First-principles data

| formula | symmetry | case | functional | remark | result |
|---|---|---|---|---|---|
| α-quartz O2Si | P3221, trigonal | defect pair of substitutional S on the O site and substitutional S on the O site | hybrid DFT (HSE06) | - | (2+/+) CTL above the VBM 1.58 eV; (2+/+) CTL below the CBM 6.21 eV; (+/0) CTL above the VBM 2.26 eV; (+/0) CTL below the CBM 5.52 eV |
| BaO8PdS2 | C2/m, monoclinic | Pd vacancy defect | hybrid DFT (HSE06) | further charges may be stable | (-/2-) CTL above the VBM 1.83 eV; (-/2-) CTL below the CBM 1.49 eV |
| NdO6Sr2Ta | P21/c, monoclinic | substitutional N on the O site, Wyck. 4e, frac. coords [0.37, 0.27, 0.56] | hybrid DFT (HSE06) | 4f levels left out | (3+/2+) CTL above the VBM 1.30 eV; (3+/2+) CTL below the CBM 3.97 eV; (0/-) CTL above the VBM 2.10 eV; (0/-) CTL below the CBM 3.17 eV |
| Hf3O8Zr | P-1, triclinic | substitutional N on the O site, 2i position, fractional coordinates 0.05, 0.48, 0.62 | hybrid DFT (HSE06) | further charges may be stable | (3+/+) CTL above the VBM 1.37 eV; (3+/+) CTL below the CBM 4.14 eV; (+/-) CTL above the VBM 1.52 eV; (+/-) CTL below the CBM 3.99 eV |